First-principles data

crystal & space group & system & theory & remark & result \\
\hline
O vacancy in the near-interface region of SiO₂ on polar-face Al₀.₂₅Ga₀.₇₅N & - & 1.4 Å deep in a-SiO₂ on N-face Al₀.₂₅Ga₀.₇₅N (0001̄), interface 2, 2 Si neighbours & TASK & one site in one model; a metastable level in HSE06; not converged with the cell's size; the same calculation in HSE06 missed its lab check & transition level above valence band of Al0.25Ga0.75N (+2/+1) 2.31 eV \\
bixbyite In2O3 & Ia-3 & interstitial C, charge +4, no free-carrier scattering & r²SCAN + T-matrix and Boltzmann transport & this method missed its lab check on dopants that give free carriers; the defect's scattering is probably a little low; rough, as it's largely extrapolated to long waves & lattice thermal conductivity at 300 K (1e21 defects/cm³) 4.25 W/(m K) \\
GaN & - & Re-for-Ga substitution (ReGa), charge +4, atom: N with 1 Re at 1.83 Å and 3 Ga at 2.14 Å, 1.8 Å from the defect & r²SCAN ΔSCF & such values missed their lab check & initial-state part of the N 1s shift (relative to the perfect crystal) 3.31 eV \\
Mn_3 cluster on clean NiSi(010), Miller index in the Pnma setting (b = shortest axis) & - & putative ground state, reactive adsorption included & r²SCAN+rVV10 & may include a change of the surface itself; it reacts with the surface, and a lower structure may well be missing; its magnetic state differs between methods; the thin slab distorts; the surface is metastable, as it has a lower form & shortest Mn-Mn distance within the cluster 2.87 Å; shortest distance to a surface Si atom 2.44 Å; net Bader charge on the cluster 1.94 e; net Hirshfeld spin moment on the cluster 11.8 μB; adhesion energy against the free cluster frozen in this shape (positive if bound) 10.66 eV \\
H/Si₀.₅Ge₀.₅(100)-(2×1) at a coverage of one H on each dimer atom & - & etch step (*Ge)(*Si)GeF2 + HF(g) → (*Si)GeF3 + *GeH (HF breaking the Ge-Ge back bond; once the site has reacted with 1 HF), at the Ge (initially F 1.75/1.77 Å, Si 2.39 Å, Ge 2.43 Å) where the 2.43 Å bond breaks, 1.22 nm² cell area & transition-state theory on r²SCAN+rVV10 & this method missed its lab check on barriers; one random arrangement of the alloy & log10 of the rate of crossing the barrier in s⁻¹ (from the gas at 1 Torr, per free site, 25 °C) -19.9; log10 of the rate of crossing the barrier in s⁻¹ (from the gas at 1 Torr, per free site, 250 °C) -10.1; log10 of the rate of crossing the barrier in s⁻¹ (from the gas at 1 Torr, per free site, 600 °C) -4.8; log10 of the rate constant of crossing the barrier in s⁻¹ (from the adsorbed state, 25 °C) -17.5; log10 of the rate constant of crossing the barrier in s⁻¹ (from the adsorbed state, 250 °C) -4.7; log10 of the rate constant of crossing the barrier in s⁻¹ (from the adsorbed state, 600 °C) 2.2 \\
monoclinic ZrO2 & P21/c & N on O's site next to Sc on Zr's site, charge -1, spin 1/2, on the O site with 4 Zr at a mean 2.21 Å, about C1 symmetry & PBEsol on HSE06 geometries & this charge is never the stable one & net spin on all the N atoms 0.71 electrons; net spin on all the O atoms 0.28 electrons; net spin on all the Sc atoms 0.02 electrons; net spin on all the Zr atoms 0.00 electrons \\
YF₃(010) + 1 YF₃ unit & - & reaction Y(acac)* + F* + Hacac(g) → Y(acac)2* + HF(g) at the added Y atom (originally bonded to 6 F), periodic surface cell, 1.66 nm² in area & HSE06-D3(BJ)//r²SCAN+rVV10 & not checked against measurements & reaction energy of the ligand's uptake 0.06 eV \\
gaseous SiEt(OMe)2 & - & name: ethyldimethoxosilicon & binary-encounter-Bethe (BEB) theory on G0W0 levels//ωB97X-D3(BJ) & this method missed its lab check & peak total electron-impact ionization cross section 18.9 Å² \\
non-crystalline In-Ga oxide of metal composition In:Ga = 1:1 & - & Ga atom (bonded to 4 O and 1 H; to 4 O without the defect; 2.00 Å from the defect) at interstitial H (charge -1; as H on metal; nearest metals Ga at 1.7 Å, Ga at 2.0 Å, In at 3.1 Å, In at 3.1 Å and In at 3.3 Å) & r²SCAN & such values missed their lab check; a learned potential made the glass; usually not the lowest form at this charge & quadrupole coupling C_Q of ⁷¹Ga 20.9 MHz; field-gradient asymmetry η 0.54 \\
reaction SiH₂I₂* → SiHI₂* + H* on Ni-terminated δ-Ni₂Si(100) (axes b < a < c) precovered with 5.7 CO per nm² & - & slab area 1.05 × 10⁻¹⁴ cm² per cell & RPBE//rev-vdW-DF2 & not checked against measurements; the layer rearranges into a higher form than its reference, and a lower one may exist; it may split as it lands & reaction energy (each species adsorbed separately) -0.16 eV \\
reaction Ru(Me-amd)2(CO)2* + H* → Ru(Me-amd)(CO)2* + HMe-amd* on Ru(0001) precovered with 10.1 H per nm² & - & 1.59 nm² cell, HMe-amd: N,N'-dimethylacetamidine, Me-amd: N,N'-dimethylacetamidinate & harmonic transition-state theory on RPBE//rev-vdW-DF2 & the search may have missed a lower arrangement of the layer; the barrier may be too low, as DFT didn't follow the whole path; may be too fast, as any rise to the separated fragments isn't counted & log10 of the forward rate constant in s⁻¹ (200 °C, per site at unit coverages) 4.3; log10 of the forward rate constant in s⁻¹ (400 °C, per site at unit coverages) 7.7 \\
amorphous-phase Ga₂O₃ & - & O atom (bonded to 3 Ga; 2.74 Å from the defect) at an O vacancy holding one H (charge +1; as H on metal; the missing O was bonded to 3 Ga; nearest metals Ga at 1.9 Å, Ga at 1.9 Å, Ga at 2.2 Å, Ga at 3.2 Å and Ga at 3.4 Å) & LAK on r²SCAN geometries & such values missed their lab check; a learned potential made the glass & quadrupole coupling C_Q of ¹⁷O 4.84 MHz \\
amorphous In-Ga oxide (In:Ga = 2:1) & - & O atom (neighbours Ga at 1.93 Å (which has 5 O), In at 2.11 Å (6 O), In at 2.18 Å (5 O); 1.87 Å from the defect) at an O vacancy (charge +2; the missing O was bonded to 3 In and 1 Ga; nearest metals Ga at 2.1 Å, In at 2.2 Å, In at 2.6 Å, In at 2.6 Å and Ga at 3.3 Å) & r²SCAN with half a core hole & such values missed their lab check; a learned potential made the glass & shift of the onset of the O K-edge absorption (relative to the same atom without the defect) -0.11 eV; shift of the centroid of the O K-edge absorption (relative to the same atom without the defect) -0.15 eV \\
Y,P co-doped antipolar orthorhombic Pbca HfO₂ with 3.12% Y and 3.12% P on the cation sites & - & unstressed, disorder represented by a single Hf₃₀YPO₆₄ quasirandom cell & GGA-PBEsol & not checked against measurements & energy relative to the polar Pca21 phase -1.1 meV per formula unit \\
silanol-terminated SiO₂(101) in the α-cristobalite structure, αOH = 4.9 OH/nm² (single silanols only) & - & reaction O-SiH(NMe2)2* + O3 → O-SiH(NMe2)(NMeCH2-OOOH)* (oxidant's insertion; following O-H* + SiH(NMe2)3 → O-SiH(NMe2)2* + HNMe2; the grafted Si is bonded to one O of the surface), slab model with a 1.63 nm² lateral cell & ωB97M-V//r²SCAN+rVV10 & not checked against measurements; a higher saddle may lie on the way; one determinant describes ozone poorly; the saddle covers only a later part of the step; the saddle covers only part of the step; the saddle may be that of another motion & reverse barrier 0.95 eV \\
the product complex of the gas-phase abstraction MoH2Cp2 + F → MoHCp2 + HF & - & doublet & ωB97M-V//ωB97X-D3(BJ) & not checked against measurements & enthalpy at 298 K relative to the separated reactants -322.9 kJ/mol \\
CdF2(111) & - & ligand transfer F* + SiHCl(CH3)2 → Cl* + SiHF(CH3)2, which hands Cl to a top Cd atom (originally bonded to 7 F), 1.50 nm² cell & RPBE//r²SCAN+rVV10 & r2SCAN+rVV10 missed its lab check on barriers & activation barrier (from the adsorbed state) 0.60 eV; transition-state energy (relative to the separated reactants) 0.93 eV; reverse barrier (from the adsorbed products) 1.50 eV \\
luzonite Ga3AlAs4 & P-43m & Pb on Ga's site, an ordered alloy & DD-RSH-CAM & this method missed its lab check on levels & emission width at 300 K (hole capture at charge 0) 0.22 eV \\
amorphous InGaZnO₄ quenched at 3 K/ps & - & O atom (neighbours Ga at 1.74 Å (which has 3 O), Zn at 1.95 Å (4 O), Zn at 2.00 Å (4 O); 3.03 Å from the defect) at an O vacancy (charge +2; the missing O was bonded to 1 In, 1 Ga and 1 Zn; nearest metals Zn at 2.2 Å, Ga at 2.5 Å, In at 2.7 Å, Ga at 3.2 Å and In at 3.4 Å) & r²SCAN with half a core hole & such values missed their lab check; a learned potential made the glass & shift of the onset of the O K-edge absorption (relative to the same atom without the defect) -0.99 eV; shift of the centroid of the O K-edge absorption (relative to the same atom without the defect) -0.24 eV \\
AlN(0001) with a 75:25 OH/H₂O termination of the top Al atoms & - & recoil ejection of N from the surface, nitrogen at a depth of 2.87 Å from the slab's highest atom, attached through 4 N–Al bonds, recoiling perpendicularly outward, 0 K, 1.00 nm² cell & r²SCAN molecular dynamics & not checked against measurements & outward kinetic energy left to the N once it has escaped (estimated after a recoil of 16.32 eV) 1.21 eV \\
the aqueous oxidation of the Si-Si bond of SiF-Si at a corner of a ten-atom cage cut from silicon and capped with H, as on a (111) face (a cluster model of silicon) by H2O2 with HCl & - & 3 further explicit waters, etchant at 1 mol/L, its parts already together, multistep oxidation & ωB97M-V/SMD//B3LYP-D4 & this method missed its lab check; in ωB97M-V/SMD it lies below a neighboring minimum, so is no barrier from that side & Gibbs energy of the first transition state relative to the separated reactants (Si-O forms and H transfer, 25 °C) 88.8 kJ/mol \\
Ruddlesden-Popper Sr5Sn4O13 & - & stress-free, space group Cmc21, the ideal Ruddlesden-Popper cell's axes a ≤ b & r²SCAN+rVV10 & not checked against measurements & mean polar displacement of Sn along a 0.002 Å; mean polar displacement of Sn along b 0.002 Å; mean polar displacement of Sn along c 0.000 Å; ionic polarization from formal charges 1.4 μC/cm² \\
ZrSiO4 & I41/amd & P on Si's site next to a vacancy of Si, charge 0, spin 1/2, about Cs symmetry, nucleus: Si with 4 O at 1.62 to 1.64 Å, 3.38 Å from the atom with the most spin & DD-PBE0 on HSE06 geometries & - & net spin on the atom (in its Voronoi cell) 0.000 electrons \\
acid dissociation [Y(SO₄)(H₂O)₇]⁺ ⇌ [Y(SO₄)(OH)(H₂O)₆] + H⁺ in water & - & ligand, in any protonation state: sulfate & PBE0-D3(BJ)/SMD//B3LYP-D4 with 12 explicit outer waters & the same calculation in ωB97M-V/SMD missed its lab check; the method's mean absolute error on like measurements is 2.2 log units & pKa at 25 °C 5.3 \\
stibnite Sb₂S₃ & - & Rh-for-Sb substitution (RhSb), 4c Wyckoff site, 5 S neighbors, mean distance 2.70 Å & r²SCAN+rVV10 & this charge state isn't settled & distance from the Rh atom to its nearest neighbour, S (charge -2) 2.34 Å; displacement of the Rh atom from the lattice site (charge -2) 0.37 Å; distance from the Rh atom to its nearest neighbour, S (charge -4) 2.34 Å; displacement of the Rh atom from the lattice site (charge -4) 0.42 Å \\
monoclinic HfO₂ & - & Nb–N defect pair (NbHf–NO), charge -1, spin 1/2, on the O site with 4 Hf at a mean 2.20 Å, about C1 symmetry, nucleus: Hf with 6 O at 2.06 to 2.25 Å and 1 N at 2.12 Å, 3.34 Å from the atom with the most spin, mean of 2 alike & DD-PBE0 on HSE06 geometries & hardly checked against measurements for such a metal; the isotropic part lacks core polarization & isotropic ¹⁷⁷Hf hyperfine coupling a 19.7 MHz; axial ¹⁷⁷Hf hyperfine coupling b (A∥ = a + 2b) -0.47 MHz \\
Si₂N₂O & Cmc2₁ & Al–Al defect pair (AlSi–AlSi), lowest formation energy configuration for each q & HSE & the supercell may bias an open shell's anisotropy; not checked against measurements & slope of the formation energy with tensile biaxial strain in the (001) plane (charge +1, Fermi level at the valence band top) -137 meV/%; slope of the formation energy with tensile strain under uniaxial stress along [100] (charge +1, Fermi level at the valence band top) -70 meV/% \\
interstitial H near SiO₂ on Si-strained Si₀.₅Ge₀.₅(001) & - & z = 1.8 Å into a-SiO₂ (z = 0 at interface 1), nearest bonded atoms 1 Si at q = +1 and 1 Si at q = -1 & HSE & one site in one model; one charge is only metastable; this method missed its lab check & transition level below conduction band of amorphous SiO2 (+1/0) 3.60 eV \\
non-crystalline In-Ga oxide of metal composition In:Ga = 1:5 & - & O atom (bonded to 1 In and 2 Ga; 2.17 Å from the defect) at an O vacancy holding two H (charge +2; as one H on metal and a hydroxyl; the missing O was bonded to 1 In and 2 Ga; nearest metals Ga at 1.8 Å, Ga at 1.9 Å, In at 2.5 Å, Ga at 3.2 Å and Ga at 3.6 Å) & r²SCAN & not checked against measurements; a learned potential made the glass; without the cell's charged background, about 0.2 eV higher per unit of positive charge; with the core hole its sign may differ & initial-state O 1s binding-energy shift (relative to its element's mean in the defect-free film) 0.43 eV; initial-state O 1s binding-energy shift (relative to the same atom without the defect) 0.82 eV \\
monolayer WSe2 on a polar monolayer of CuBiP2Se6 & - & 2×2 on 1×1 cells, the polar layer strained to fit, as the polar layer's dipole switches from away from WSe2 to toward it & rev-vdW-DF2 & not checked against measurements; sensitive to the choice of valence shells & change in energy -1.04 meV/Å² \\
fluorinated monoclinic HfO₂(1̄11) surface at a F coverage of 18.3 nm⁻² & - & reaction Hf(CH3COO)* + 3 F* → Hf vacancy + HfF3(CH3COO)(g) at a top Hf atom (originally bonded to 6 F; already out on the surface, 6.3 Å from its lattice site), with surface reconstruction, 1.31 nm² surface cell & RPBE//r²SCAN+rVV10 & not checked against measurements; the surface has many rebuilt forms, and lower ones may exist; the surface is metastable, as it has a lower form & desorption energy of the etch product 0.58 eV \\
α-Al₂O₃ & - & O–Ge defect pair (Oᵢ–Ge_Al), charge 0, spin 1/2, about C1 symmetry, nucleus: O with 3 Al at 1.83 to 2.03 Å and 1 Ge at 1.88 Å, 3.89 Å from the atom with the most spin & HSE & this charge is never the stable one; the sign means little, as η is near 1 & quadrupole coupling eQVzz/h of ¹⁷O -3.64 MHz; field-gradient asymmetry η 0.94 \\